the reaction CHC* + O* → C2* + OH* on Mo(321)
functional: optB88-vdW//rev-vdW-DF2
remark: the same calculation in rev-vdW-DF2 missed its lab check
activation barrier from the separately adsorbed reactants: 1.58 eV

the reaction SiFI2* → SiI2* + F* on Ru/Si-terminated CsCl-type RuSi(110)
functional: harmonic transition-state theory on optB88-vdW//rev-vdW-DF2
remark: the same calculation in rev-vdW-DF2 missed its lab check on barriers
log10 of the forward rate constant in s⁻¹ (200 °C): -0.4
log10 of the forward rate constant in s⁻¹ (300 °C): 1.9
log10 of the forward rate constant in s⁻¹ (400 °C): 3.5
log10 of the backward rate constant in s⁻¹ (300 °C, per site at unit coverages): 9.7

Zr [P63/mmc], γ-line for a rigid shift of 1/3[-12-10] on the (10-10) plane, εxx = εyy = +2%, with x and y in the plane
functional: RPBE on r2SCAN geometries
remark: not checked against measurements
unstable stacking fault energy (also relaxed sideways): 304 mJ/m²

amorphous Si3N4 with NH2 and NH surface densities of 4.3 and 4.3 nm⁻², respectively, C atom (in CH3; bonded to 3 H, and to Si of the surface) of reacted InMe3 (split into C2H6In (on N) and CH3 (on Si)), surface coverage 0.86 nm⁻²
functional: PBEsol ΔSCF on r2SCAN+rVV10 geometries
remark: its lab check passed, but had no case like this; one small patch, and a learned potential made the glass; the surface is metastable, as it has a lower form; other products may be lower
core-level C 1s binding energy (from the vacuum level of the adsorbate-free surface, calibrated to one measured line): 288.31 eV

bare W(110) surface, reaction Ru(dmpd)2 → C14H21Ru* + H* (by C-H scission; Ru(dmpd)2 = bis(2,4-dimethylpentadienyl)ruthenium), 1.13 nm² supercell, gas pressure 10 Pa
functional: transition-state theory on optB88-vdW//r2SCAN+rVV10
remark: r2SCAN+rVV10 missed its lab check on sticking probabilities; crowded by its periodic images; the adsorbed molecule has a nearly broken bond
log10 of the net rate per site in s⁻¹, ignoring competing reactions (150 °C): 4.2
log10 of the net rate per site in s⁻¹, ignoring competing reactions (250 °C): 4.1
log10 of the net rate per site in s⁻¹, ignoring competing reactions (350 °C): 4.1
log10 of the net rate per site in s⁻¹, ignoring competing reactions (450 °C): 4.1

amorphous InGaZnO_x (In/Ga/Zn molar ratio 2/2/1), O atom (bonded to 2 Ga and 1 Zn; 3.71 Å from the defect) at interstitial H (charge +1; as a hydroxyl; nearest metals Zn at 2.4 Å, In at 2.4 Å, Zn at 2.6 Å, Ga at 2.7 Å and Zn at 2.9 Å)
functional: HSE06 on r2SCAN geometries
remark: such values missed their lab check; a learned potential made the glass
quadrupole coupling C_Q of ¹⁷O: 5.93 MHz

bare Ru(0001) surface, reaction Ru(dmbd)(CO)3 → Ru(dmbd)(CO)2* + CO* (Ru(dmbd)(CO)3 = tricarbonyl(2,3-dimethylbutadiene)ruthenium) at a full inhibitor layer of butylphosphonic acid (bound by BuPO3H2 → PC4H10O3* + ½ H2; 5.7 per nm²), less one molecule per cell,, 1.57 nm² supercell, gas pressure 10 Pa
functional: transition-state theory on optB88-vdW//r2SCAN+rVV10
remark: not checked against measurements; from a constrained structure, not a true saddle; the reference layer relaxed to a lower form; the top may be a constrained point on the way into the layer; with estimated vibrations
log10 of the rate constant of the reaction from the adsorbed state in s⁻¹ (250 °C): -16.5

two-atom system of uncharged Sc and Ag in free space, pair energy minus the sum of the isolated-atom energies, lowest state found
functional: scalar-relativistic ωB97M-V
remark: not checked against measurements
interaction energy (0.25 Å apart): 10174.3 eV
interaction energy (0.3 Å apart): 6728.4 eV
interaction energy (0.35 Å apart): 4519.7 eV
interaction energy (0.4 Å apart): 3164.8 eV
interaction energy (0.45 Å apart): 2287.0 eV
interaction energy (0.5 Å apart): 1694.8 eV

beta-Ga2O3 [C2/m], gallium vacancy (VGa), Ga site in a shell of 4 O, mean radius 1.84 Å, charge states -1 and -2 with net moments of 2 μB and 1 μB respectively, the -1 state being metastable
functional: HISS
remark: one charge is never the lowest (negative U); such values missed their lab check
emission width at 0 K (electron capture at charge -1): 0.62 eV

gas-phase dissociative electron attachment e⁻ + cyclohexanone → C6H9O (SMILES O=C1[CH]CCCC1) + H⁻
functional: B2GP-PLYP-D3(BJ)//ωB97X-D3(BJ)
remark: not checked against measurements
thermochemical threshold energy at 0 K: 3.30 eV

elementary step Al(CH2CHCH2)Cl* → Al(CH2CHCH2)* + Cl* at the Al/Co-terminated (110) surface of CoAl
functional: r2SCAN+rVV10//rev-vdW-DF2
remark: this method puts whole depositions too far uphill; the slab's lower magnetic state isn't used
reaction energy (each species adsorbed separately): -0.01 eV

amorphous InGaZnO_x (In/Ga/Zn molar ratio 3/2/1), In atom (bonded to 6 O; 3.07 Å from the defect) at interstitial H (charge +1; as a hydroxyl; nearest metals Ga at 2.4 Å, In at 2.6 Å, In at 2.9 Å, In at 2.9 Å and In at 3.1 Å)
functional: r2SCAN meta-GGA
remark: not checked against measurements; a learned potential made the glass; includes a lasting rearrangement of the glass; without the cell's charged background, about 0.2 eV higher per unit of positive charge; with the core hole its sign may differ
initial-state In 1s binding-energy shift (relative to its element's mean in the defect-free film): 0.02 eV
initial-state In 1s binding-energy shift (relative to the same atom without the defect): 0.13 eV

PtAl [P213], substrate-free layer, 1.13 nm thick, parallel to the (111) plane, Pt-terminated upper face with the next Al layer 0.87 Å below the cut, dissimilar lower face, 16 atomic layers
functional: PBEsol on rescaled r2SCAN geometries
remark: not checked against measurements
excess energy over the bulk crystal (0 K): 0.340 eV/atom
excess energy per nominal surface area (0 K): 2.12 J/m²

alpha-quartz SiO2 [P3221], oxygen–silicon divacancy (VO–VSi), charge +1, spin 1/2, about C1 symmetry, nucleus: O with 1 O at 1.32 Å and 1 Si at 1.89 Å, 1.32 Å from the atom with the most spin
functional: HSE06 hybrid DFT
remark: this charge is never the stable one
principal ¹⁷O hyperfine value (smallest in size): 25.6 MHz
principal ¹⁷O hyperfine value (middle in size): 30.5 MHz
principal ¹⁷O hyperfine value (largest in size): -204 MHz
core-polarization part of the isotropic ¹⁷O hyperfine coupling: 63.1 MHz

the gas-phase addition MoO2(acac)2 + H2 → MoH(O)(acac)2(OH), acac: acetylacetonate
functional: PW6B95-D3(BJ)//ωB97X-D3(BJ)
remark: not checked against measurements
reaction enthalpy at 298 K: 83.1 kJ/mol

the gas-phase dissociative electron attachment e⁻ + TaCl4(NC4H8) → TaCl3(NC4H8) + Cl⁻, ligand: pyrrolidino
functional: PBE0-D3(BJ)//ωB97X-D3(BJ)
remark: not checked against measurements
thermochemical threshold energy at 0 K: 0.37 eV

Si27C18O45H54 model of porous organosilicate glass (SiCOH) with two methyls for every three silicon atoms, reaction Si-O + HF → Si-F + H-O of one molecule with one Si-O bond, attack at the Si of one SiO3C1 unit, 1.62 Å bond taken as typical, leaving O shared by 2 Si with a bridging angle of 139°
functional: r2SCAN on r2SCAN+rVV10 geometries
remark: the same calculation in r2SCAN+rVV10 missed its lab check on reaction energies; the glass is a bond-switching model
reaction energy (from the free gas and the empty glass, negative if favourable): -0.26 eV

free-standing (111) slab of nonpolar orthorhombic (Pbcn) ZrO2 with 5 cation layers, indexed with a = 5.0 Å, b = 5.6 Å, c = 5.2 Å, 2 × (O → NH) per 48 Å² on each surface
functional: r2SCAN on r2SCAN+rVV10 geometries
remark: not checked against measurements
energy of the crystal that it was cut from relative to the bulk monoclinic (P21/c) phase: 125.9 meV per cation

interstitial H in amorphous InGaZnO4, mean over sites
functional: r2SCAN meta-GGA
remark: a learned potential made the glass; not checked against measurements; the RPA puts such levels lower in energy
transition level below conduction band (+1/-1, counting only the hydride at -1): -1.05 eV

amorphous HfO2 surface bearing 6.7 OH groups per nm², reaction BuNH2 → C4H10N* + H* (by N-H scission; BuNH2 = butylamine), slab cell with a surface area of 1.19 nm²
functional: r2SCAN+rVV10
remark: not checked against measurements; one patch of a glass that a learned potential made
reaction energy (from the separated reactants to the adsorbed products): -0.37 eV

Ru at the Σ5 (310)[001] symmetric tilt grain boundary in fcc Rh, one solute atom per 0.91 nm²
functional: r2SCAN meta-GGA
remark: this method missed its lab check
segregation energy from a substitutional site in bulk Rh (negative if bound) (most stable site): -0.09 eV

AlAs [F-43m]
functional: RPBE
lattice constant a: 5.769 Å
measured: a = 5.661 Å (zincblende, 298 K)

a free-standing (001) film of 8 cation layers cut from polar orthorhombic (Pca21) Hf0.5Zr0.5O2, polar axis c, Hf and Zr in alternate planes, with 1 × (OH⁻ added on the positive face and H⁺ added on the negative face) per 26 Å² cell
functional: r2SCAN+rVV10
remark: not checked against measurements
mean bond length in cation layer 1 (counted from the polarization's positive face): 2.086 Å
mean bond length in cation layer 2 (counted from the polarization's positive face): 2.143 Å
mean bond length in cation layer 3 (counted from the polarization's positive face): 2.140 Å
mean bond length in cation layer 4 (counted from the polarization's positive face): 2.140 Å
mean bond length in cation layer 5 (counted from the polarization's positive face): 2.140 Å
mean bond length in cation layer 6 (counted from the polarization's positive face): 2.140 Å

reaction WOBr(g) → WBr(g) + O(g)
functional: r2SCAN-D4//ωB97X-D3(BJ)
remark: not checked against measurements
bond dissociation energy at 0 K: 7.64 eV

biaxially strained (−1.5%) clean Si(001)-(2×1), reaction GeH4(g) → GeH3* + H* (dissociative adsorption) at the two atoms of one dimer (bare Si and bare Si), lateral cell area of 2.29 nm²
functional: r2SCAN+rVV10
remark: not checked against measurements
adsorption energy before reaction (negative if bound): -0.46 eV
reaction energy (from the separated reactants to the product): -2.38 eV

Si–N bond cleavage in SiH3-NHSiH3 (a cluster model of H-rich nitride or polysilazane) by OH⁻ in aqueous solution, 3 added explicit waters, c(etchant) = 1 mol/L, associative path instead of the lowest path located
functional: ωB97M-V/SMD//B3LYP-D4
remark: this method missed its lab check; the vibrations don't confirm a saddle; ωB97M-V's Si-N barriers are far below those from measured etch rates
Gibbs energy barrier at 25 °C (largest rise from the reactants or any minimum reached first): 46.6 kJ/mol

the aqueous conversion of [NbO(OH)3(H2O)2] (distorted octahedral, singlet) to [NbO(OH)3(H2O)] (trigonal bipyramidal, singlet), balanced by liquid water
functional: LC-ωPBE-D3(BJ)/SMD//B3LYP-D4 with no outer waters
remark: not checked against measurements
standard Gibbs energy change at 25 °C: -3.2 kJ/mol

amorphous In-Ga-Zn oxide (In:Ga:Zn = 5:1:3), In atom (bonded to 6 O; 3.02 Å from the defect) at interstitial H (charge -1; as a hydroxyl; nearest metals Zn at 2.3 Å, Zn at 2.6 Å, Zn at 2.6 Å, In at 2.7 Å and Ga at 3.0 Å)
functional: r2SCAN meta-GGA
remark: not checked against measurements; a learned potential made the glass; it may ionize in a larger cell; metals trap two of the electrons, and in HSE06 such forms are almost never as stable as charge +1; without the cell's charged background, about 0.2 eV higher per unit of positive charge; with the core hole its sign may differ
initial-state In 1s binding-energy shift (relative to its element's mean in the defect-free film): 0.14 eV
initial-state In 1s binding-energy shift (relative to the same atom without the defect): 0.29 eV

gas-phase dissociative ionization e⁻ + Ir(EtCp) → Ir⁺ + EtCp + 2 e⁻
functional: PBE0-D3(BJ)//ωB97X-D3(BJ)
remark: not checked against measurements; includes a large, rough spin-orbit shift; a ground state's spin is unsure
thermochemical threshold energy at 0 K: 11.78 eV

two-atom system of uncharged Co and Cd in free space, pair energy minus the sum of the isolated-atom energies, lowest state found
functional: scalar-relativistic ωB97M-V
remark: not checked against measurements
interaction energy (2.2 Å apart): 0.636 eV
interaction energy (2.4 Å apart): 0.152 eV

the gas-phase reaction Sc(dmp)3 → Sc(dmp)2 + dmp, dmp: 3-dimethylaminopropyl
functional: ωB97M(2)//PBE0-D3(BJ)
remark: not checked against measurements; the functionals disagree widely
bond dissociation enthalpy at 298 K: 332.2 kJ/mol

an isolated pair of neutral Y and Bi atoms, lowest electronic state found, the interaction energy over the bare nuclei's repulsion
functional: scalar-relativistic r2SCAN
remark: not checked against measurements
screening function (0.8 Å apart): 0.0128
screening function (0.9 Å apart): 0.00897
screening function (1 Å apart): 0.00640